Computed values

crystal  symmetry  theory  result
InGa5As6  Cm  PBEsol  mass per unit volume 5.359 g cm⁻³; mean NN distance 2.461 Å; cell length a 15.06 Å; lattice parameter b 4.040 Å; unit cell dimension c 9.664 Å; β angle of the conventional unit cell 105.8 °
monoclinic Cd3Zn2Mg3Te8  Pm  r2SCAN  mass per unit volume 4.922 g cm⁻³; mean NN distance 2.733 Å; cell length a 7.854 Å; lattice parameter b 4.524 Å; unit cell dimension c 14.83 Å; β angle of the conventional unit cell 90.06 °
1T-TiSSe  -  r2SCAN+D3(BJ)  mass per unit volume 4.308 g cm⁻³; mean NN distance 2.457 Å; cell length a 3.466 Å; unit cell dimension c 5.886 Å; average nearest-neighbor distance at the 6-coordinate Ti site 2.481 Å
orthorhombic ZrErC4  Pmmm  PBEsol  mass per unit volume 8.311 g cm⁻³; mean NN distance 1.887 Å; cell length a 2.705 Å; lattice parameter b 3.682 Å; unit cell dimension c 6.148 Å; average nearest-neighbor distance at the 12-coordinate Zr site 2.409 Å
trigonal CoCdMg4O6  P-3m1  PBEsol  mass per unit volume 5.107 g cm⁻³; mean NN distance 2.122 Å; cell length a 3.020 Å; unit cell dimension c 15.00 Å; average nearest-neighbor distance at the 6-coordinate Co site 2.131 Å
monoclinic Al4Ni3  Cm  PBEsol  mass per unit volume 5.231 g cm⁻³; mean NN distance 2.416 Å; cell length a 8.710 Å; lattice parameter b 2.777 Å; unit cell dimension c 7.455 Å; β angle of the conventional unit cell 90.61 °
trigonal Zn2Cd2S3Se  P3m1  PBE  mass per unit volume 4.619 g cm⁻³; mean NN distance 2.446 Å; cell length a 4.046 Å; unit cell dimension c 13.46 Å; average nearest-neighbor distance at the 4-coordinate Cd site 2.564 Å
trigonal AlScBN3  P3m1  r2SCAN  mass per unit volume 3.375 g cm⁻³; mean NN distance 1.763 Å; cell length a 3.055 Å; unit cell dimension c 7.597 Å; average nearest-neighbor distance at the 4-coordinate Sc site 2.028 Å
orthorhombic ZrSSe  I212121  PBE  mass per unit volume 3.195 g cm⁻³; mean NN distance 2.461 Å; cell length a 6.158 Å; lattice parameter b 6.318 Å; unit cell dimension c 10.81 Å; average nearest-neighbor distance at the 4-coordinate Zr site 2.483 Å
LaZn2AlAs  P4/nmm  PBE  mass per unit volume 5.950 g cm⁻³; mean NN distance 2.697 Å; cell length a 4.567 Å; unit cell dimension c 9.945 Å; average nearest-neighbor distance at the 5-coordinate Al site 2.578 Å
rhombohedral Al2In5N7  R-3m  PBE  mass per unit volume 7.350 g cm⁻³; mean NN distance 2.254 Å; cell length a 3.201 Å; unit cell dimension c 55.46 Å; average nearest-neighbor distance at the 6-coordinate In site 2.318 Å
monoclinic CoPtB2  P21/m  PBE  mass per unit volume 12.10 g cm⁻³; mean NN distance 2.026 Å; cell length a 4.127 Å; lattice parameter b 3.196 Å; unit cell dimension c 5.784 Å; β angle of the conventional unit cell 97.15 °